## Bi₂TaSbO₈ [Cm, no. 8]
PBEsol results
remark: doubtful
hole mass (harmonic mean over directions): 1.533 m_e

## WFeCu₂Sb₂ [P4mm, no. 99], ε_[110] = +1.5%, uniaxial
PBE results
net magnetic moment: 0.0 μB per atom

## ordered In₀.₅Ga₀.₅Se₀.₅Te₀.₅ [P3̄m1, no. 164], -1% biaxial strain parallel to (0001)
PBE+D3(BJ) results
lowest optical phonon at the zone centre (negative if imaginary): 17.73 cm⁻¹

## ordered Mg₀.₅Hg₀.₅F₂ [Cmmm, no. 65]
SevenNet-l3i5 (machine-learned potential) results
formation energy: -2.5 eV per atom

## SnCl4 [P2/c]
LDA results
mean electron effective mass: 0.65 electron masses

## PbSi₃C₂Ge₂ [Cmm2, no. 35], -3% [001] uniaxial strain, lateral dimensions fixed
SevenNet-l3i5 (machine-learned potential) results
remark: doubtful: it relaxed to a cell whose proportions differ from the given one's by over 8%
energy relative to the unstrained cell: 6.331 meV/atom
uniaxial stress, positive in tension: -4.015 GPa

## LaTiO₂S [P4/mmm, no. 123]
RPBE results
density of states within about 0.2 eV of the Fermi level: 0.389 states/eV per atom

## TiTaO4 [P-4m2]
RPBE results
volume: 11 Å³ per atom

## NiAu [R-3m]
optB88-vdW results
net magnetic moment: 0.2 μB per atom

## ordered InP₀.₂As₀.₈ [I4̄, no. 82], ε_[100] = -1%, uniaxial
PBE results
energy relative to the unstrained cell: 0.448 meV/atom
uniaxial stress, positive in tension: -0.500 GPa

## La₅Pb₃ [P6₃/mcm, no. 193]
PET-MAD-S 1.6 (machine-learned potential) results
volume: 35 Å³ per atom

## ordered AgGa₀.₅Al₀.₅O₂ [C2/m, no. 12]
rSCAN results
formation energy: -1.7 eV per atom

## dicopper sulfide [Pn3̄m, no. 224]
PBE results
remark: doubtful
shear modulus (Hill average): 2.41 GPa
Young's modulus (Hill average): 7.16 GPa
elastic constant C11: 70.05 GPa
elastic constant C12: 65.32 GPa
elastic constant C44: 2.45 GPa
Poisson's ratio (Hill average): 0.482

## ordered Hg₀.₅Zn₀.₅S [Cm, no. 8], +0.75% biaxial strain parallel to (010)
Stillinger-Weber (force field) results
energy relative to the unstrained cell: 0.939 meV/atom
mean in-plane stress, positive in tension: 0.895 GPa

## Ba2TiSnO6 [P4/mmm], +1% biaxial strain in the (001) plane
LDA results
energy relative to the unstrained cell: 2.835 meV/atom
mean in-plane stress, positive in tension: 3.424 GPa

## ordered InP₀.₅Sb₀.₅ [P4̄m2, no. 115]
r2SCAN results
computed band gap: 0.2 eV